{"formula": "an O vacancy near the interface of amorphous HfO2 on amorphous SiO2", "case": "0.8 Å into the amorphous SiO2 from interface 1", "xc": "r²SCAN", "remark": "one site in one model; a metastable level in HSE06; the same calculation in HSE06 missed its lab check", "(+1/0) charge transition level above the VBM of amorphous HfO2 [eV]": 0.76}
{"formula": "an O vacancy near the interface of amorphous HfO2 on amorphous Al2O3", "case": "3.0 Å into the amorphous Al2O3 from interface 1, at a site bonded to 3 Al", "xc": "r²SCAN", "remark": "one site in one model; the glass itself may hold the carrier; a lower structure may be missing; the same calculation in HSE06 missed its lab check", "(+2/0) charge transition level above the VBM of amorphous HfO2 [eV]": 3.51}